First-principles data

H-covered Si(111) with one adatom bound to each topmost Si, etch step (*Si)SiI3 → *SiI + SiI2(g) (SiI2 leaving), 1.15 nm² cell
functional: r2SCAN+rVV10
zero-point correction to the activation barrier: -0.03 eV
zero-point correction to the reaction energy (to the separated products): -0.04 eV

crystalline SiO2 in the α-cristobalite form, (101) face, with 4.9 F atoms/nm², ligand transfer F* + Zn(CH3)2 → CH3* + ZnF(CH3), which hands CH3 to a top Si atom (originally bonded to 3 O and 1 F), 1.63 nm² cell
functional: r2SCAN+rVV10
zero-point vibrational energy correction to the barrier from the adsorbed state: 0.00 eV
ZPE correction to ETS (referenced to separated reactants): 0.03 eV
zero-point correction to the adsorption energy before reaction: 0.03 eV
zero-point energy correction to the reaction energy, from separated reactants to separated products: 0.03 eV